Formula & Space group & System & Theory & Remark & Cell volume per atom [Å3/atom] \\
\hline
intermetallic Cu2CoPtAl4 & No. 65 & (100) biaxial strain, ε = -2% & MACE-MPA-0 (machine-learned potential) & doubtful: it relaxed to a cell whose proportions differ from the given one's by over 8% & 13.0 \\
HfZr3O8 (hafnium zirconium oxide) & No. 121 & - & GGA-PBEsol & - & 11.0 \\
K3TaNb2O9 (potassium tantalum niobium oxide) & No. 8 & (100) biaxial strain, ε = +2% & MACE-MPA-0 (machine-learned potential) & - & 13.9 \\
Al5P2As2Sb & No. 119 & - & GGA-PBEsol & - & 23.0 \\
TiNiGeSi & No. 31 & - & GGA-PBE & - & 14.0 \\
SnGe3O8 & No. 71 & -2.4% uniaxial deformation along [010] & GGA-PBEsol & - & 10.0 \\
RbC8 & P6/mmm & -2% biaxial strain in the (0001) plane & PET-MAD-S 1.6 (machine-learned potential) & - & 12.8 \\
AgPbAs (silver lead arsenide) & No. 131 & - & GGA-PBEsol & - & 27.3 \\
TaWC2 (tantalum tungsten carbide) & No. 123 & - & GGA-PBEsol & - & 10.6 \\
SnAsBr & No. 156 & - & r²SCAN+rVV10 & - & 28.4 \\
InGa5Al2N8 (indium gallium aluminum nitride) & No. 119 & (001) biaxial strain, ε = +0.5% & MACE-MPA-0+D3(BJ) (machine-learned potential) & - & 11.7 \\
GaAlO3 (gallium aluminum oxide) & No. 8 & (001) biaxial strain, ε = +1% & SevenNet-l3i5 (machine-learned potential) & - & 10.4 \\